compound	space group	case	functional	remark	result
2H-molybdenum(IV) sulfide	#194	niobium-fluorine pair (Nb_Mo–F_S), 2H polytype, at the measured lattice, charge 0	r²SCAN	-	Bader charge of one S atom 2.4 Å from the defect center -0.70 e; average net Bader charge of 2 molybdenum atoms at a distance of 2.5 Å from the defect centre 1.28 e; average net Bader charge of 2 sulfur atoms at a distance of 2.6 Å from the defect centre -0.71 e; average net Bader charge of 2 sulfur atoms at a distance of 3.3 Å from the defect centre -0.69 e; average net Bader charge of 2 molybdenum atoms at a distance of 3.4 Å from the defect centre 1.23 e; average net Bader charge of 2 sulfur atoms at a distance of 3.4 Å from the defect centre -0.64 e
tungstenite (tungsten disulphide)	#194	tantalum-chlorine pair (Ta_W–Cl_S), 2H polytype, at the measured lattice, charge 0	r²SCAN	-	Bader charge of one S atom 2.5 Å from the defect center -0.75 e; average net Bader charge of 2 sulfur atoms at a distance of 2.6 Å from the defect centre -0.75 e; average net Bader charge of 2 tungsten atoms at a distance of 2.6 Å from the defect centre 1.31 e; average net Bader charge of 3 sulfur atoms at a distance of 3.4 Å from the defect centre -0.71 e; average net Bader charge of 2 tungsten atoms at a distance of 3.4 Å from the defect centre 1.33 e; average net Bader charge of 2 sulfur atoms at a distance of 4.1 Å from the defect centre -0.68 e
bare (0001)-oriented ruthenium surface	-	S atom (bonded to C, and to Ru of the surface) of intact adsorbed COS, coverage 0.99 per nm²	r²SCAN on r²SCAN+rVV10 geometries	at best metastable, as a reacted form is lower	initial-state Bader charge of S (no core hole) 0.42 e; QTAIM charge of S in the presence of the core hole, including the hole's charge 0.10 e; adsorbate Bader electron gain in the core-hole state (overstates charge transfer) 0.72
bare (100)-oriented copper surface	-	S atom (in F3S, which has no bond to the surface; bonded to 3 F) of reacted SF6 (split into F3S (with no bond to the surface) and 3 × F (on Cu)), coverage 0.99 per nm²	r²SCAN on r²SCAN+rVV10 geometries	other products may be lower; a charge-transfer final state, so the main line may lie higher	QTAIM charge of S in the presence of the core hole, including the hole's charge 1.93 e; adsorbate Bader electron gain in the core-hole state (overstates charge transfer) 0.98
hydroxylated anatase TiO2(001), with 4.7 terminal OH per nm²	-	S atom (in CH3O3S; bonded to 3 O and C) of the adsorbed product of the step OH* + MeSO3H → O3SMe* + H2O, coverage 0.78 per nm²	r²SCAN on r²SCAN+rVV10 geometries	the real surface's full reconstruction is left out; the product may have lower forms	initial-state Bader charge of S (no core hole) 3.19 e; QTAIM charge of S in the presence of the core hole, including the hole's charge 2.39 e; adsorbate Bader electron gain in the core-hole state (overstates charge transfer) 0.20
aluminum nitride	#186	cleavage fracture on a (10-10) plane decorated with S_N substitutional defects, wurtzite structure, 1.62 S per nm² or 1 per 4 primitive cells of the plane, neutral cell, cut between atomic planes 1.79 Å apart, with Al and N outermost on both sides, with S on the relaxed surface after cleaving	r²SCAN	-	S Bader charge -1.61 e; closest S-Al contact 2.251 Å; S height above the topmost host atom 0.37 Å; S magnetic moment 0.02 μB
clean hexagonal La2O3(0001)	-	S atom (in F4S; bonded to 4 F) of reacted SF6 (split into F4S (on La) and 2 × F (on La)), coverage 0.83 per nm²	r²SCAN on r²SCAN+rVV10 geometries	other products may be lower	initial-state Bader charge of S (no core hole) 2.57 e